With PBEsol, we obtain for ZnP2O6 [Cc] (+1% uniaxial strain along [100]) a longest distance from O to its first shell of neighbours of 1.616 Å and a mean transverse strain of -0.209 %.

With PBE, we obtain for monoclinic La₃Re₂O₁₀ [C2/m] (-0.75% equibiaxial strain in (001)) a longest distance from O to its first shell of neighbours of 2.057 Å and a strain normal to the (001) plane of 1.020 %.